Simulation summary

We ran HSE06 on BaFCl (No. 129) (on the lattice of EuFCl) and found that its computed smallest direct gap is 6.468 eV.
When CaY2InC (No. 123) is calculated with r²SCAN, the resistivity from phonons at 300 K (in the basal plane) is 112.8 μΩ cm, the resistivity from phonons at 300 K (along c) is 185.2 μΩ cm, the electron-phonon coupling constant λ is 0.762 and the electrons' mean free path at 300 K is 1.907 nm.
When TiNbSb (No. 107) is calculated with r²SCAN, the resistivity from phonons at 300 K (in the basal plane) is 31.34 μΩ cm, the resistivity from phonons at 300 K (along c) is 22.79 μΩ cm, the electron-phonon coupling constant λ is 0.365 and the electrons' mean free path at 300 K is 6.076 nm.
When LaHBrI (No. 160) is calculated with r²SCAN0, the computed band gap is 5.48 eV.
We ran r²SCAN on Pt2IrAg (Pmmm) and found that its electron-phonon coupling constant λ is 0.488 and its electrons' mean free path at 300 K is 4.749 nm.
When HfZr4S3Se7 (No. 156) is calculated with r²SCAN+D3(BJ), the volume is 24.6 Å³/atom.
We ran PBEsol+DMFT on VFeP (No. 194) and found that its computed band gap is 0.00 eV.
When MgAg2GeS4 (No. 111) is calculated with PET-OMAD-S (machine-learned potential), the lowest optical phonon at the zone centre (negative if imaginary) is 38.40 cm⁻¹, the mean lattice thermal conductivity at 300 K is 1.694 W/(m K), the lattice thermal conductivity across the c axis at 300 K is 1.798 W/(m K), the lattice thermal conductivity along the c axis at 300 K is 1.484 W/(m K) and the mean lattice thermal conductivity at 300 K with a single isotope of each element is 1.706 W/(m K).
We ran r²SCAN on MnSnBr6 (No. 148) and found that its density is 4.687 g/cm³, its mean distance to the nearest neighbour is 2.653 Å, its lattice constant a is 6.652 Å, its lattice constant c is 18.11 Å and its mean distance from the Sn site to its 6 nearest neighbours is 2.649 Å.
When CsRbSn2O3 (R-3m) (-0.8% biaxial strain in the (10-10) plane) is calculated with HSE06, the computed smallest direct gap is 1.792 eV, the energy relative to the unstrained cell is 0.545 meV/atom and the mean in-plane stress, positive in tension is -0.433 GPa.
When ZrPtPdZn (No. 216) is calculated with HSE03, the bulk modulus is 164 GPa.
When palmierite-type Ba3P2O8 (+4.5% shear strain between [1-100] and [11-20]) is calculated with r²SCAN, the mean distance to the nearest neighbour is 1.806 Å, the shortest distance from P to its first shell of neighbours is 1.537 Å and the longest distance from P to its first shell of neighbours is 1.554 Å.
When Fe5Ni (No. 123) (+1.5% uniaxial strain along [001]) is calculated with rev-vdW-DF2 (remark: not the ground state), the magnetic moment is 2.12 μB/atom.
When CrAu8 (I4/mmm) is calculated with GGA-PBEsol (remark: without LO-TO splitting), the highest zone-center phonon is 184 cm-1.
When Hf3TiPb2 (No. 42) is calculated with HSE06, the volume is 22.3 Å³/atom.
We ran rVV10 on Pb2In2STe4 (No. 164) and found that its elastic constant C33 is 41.09 GPa, its elastic constant C44 is 4.12 GPa and its Poisson's ratio (Hill average) is 0.425.
When Pd2CuSn4 (R-3m) (-1.6% biaxial strain in the (10-10) plane) is calculated with HSE12, the density of states within about 0.2 eV of the Fermi level is 0.277 states/eV per atom, the energy relative to the unstrained cell is 4.007 meV/atom and the mean in-plane stress, positive in tension is -1.826 GPa.
We ran DSH on Zn3Se2S (No. 36) and found that its computed band gap is 3.25 eV.
When TaWSi2C4 (No. 156) is calculated with r²SCAN+SOC, the volume is 11.8 Å³/atom.
When ScRhSe (No. 216) is calculated with optB88-vdW, the lowest optical phonon at the zone centre (negative if imaginary) is 158.5 cm⁻¹.
We ran r²SCAN on Ca3AsFBr2 (No. 123) and found that its lowest optical phonon at the zone centre (negative if imaginary) is -198.6 cm⁻¹, its mean electronic relative permittivity is 4.137, its long-wavelength refractive index (mean over directions) is 2.034 and its birefringence (extraordinary less ordinary index) is 0.115.
We ran HSE06 on SrZn2Y (Fm-3m) and found that its volume is 26.2 Å³/atom.
We ran GGA-PBEsol on Sr2CoZnO2Se2 (No. 156) (remark: not the ground state) and found that its magnetic moment is 0.37 μB/atom.
We ran PET-MAD-S 1.6+D3(BJ) (machine-learned potential) on TeO2 (tellurium dioxide) (No. 26) and found that its lowest optical phonon at the zone centre (negative if imaginary) is -52.55 cm⁻¹.